Calculated properties

crystal & system & theory & remark & mean internuclear distance r of the bonds taking part in the stretch [Å] & Cartesian force constant of the bonded pair projected onto the bond axis [eV/Å²] & fraction of the band's vibrational character from the assigned motion [%] \\
\hline
α-cristobalite SiO$_{2}$(101) surface with 4.9 single silanol groups per nm² & band of the Si-O stretch of OH bonded to Si (mixed with the bend of OH bonded to Si; motion of the slab's own bonds; the higher in wavenumber of 2 such; one mode per cell) at the reacting site after the step O-SiMe3* + MoO2Cl2 → O-MoO2Cl* + SiMe3Cl (earlier: SiMe3(NMe2) binds at O-H and loses NMe2 as HNMe2), 1.6 nm² surface cell & r2SCAN+rVV10 & the product may have lower forms & 1.615 & 29.0 & 42 \\